Simulation summary

gaseous SnCl2(OEt), name: dichloro(ethoxo)tin
functional: B2GP-PLYP-D3(BJ)//ωB97X-D3(BJ)
remark: not checked against measurements
first vertical ionization energy: 9.01 eV
vertical electron affinity (VEA): 2.94 eV
adiabatic electron affinity: 3.83 eV
vertical photodetachment energy of the anion: 4.42 eV

gaseous CH3CHF2, name: 1,1-difluoroethane
functional: PBE0-D3(BJ)//ωB97X-D3(BJ)
first vertical ionization energy: 12.32 eV
adiabatic IP: 11.43 eV

gaseous LiCp, name: (cyclopentadienyl)lithium
functional: CCSD(T)//ωB97X-D3(BJ)
remark: not checked against measurements
first vertical ionization energy: 8.07 eV
adiabatic IP: 7.61 eV

gaseous AlFCl2, name: dichlorofluoroaluminium
functional: PBE0-D3(BJ)//ωB97X-D3(BJ)
first vertical ionization energy: 11.89 eV
adiabatic IP: 11.46 eV